{"formula": "Ti4CO3", "sg": "Pm-3m, no. 221", "xc": "PBEsol", "remark": "doubtful: the cell and its end members may not have kept one structure", "energy of mixing from TiC and TiO in the Fm-3m structure [meV/atom]": -85.97}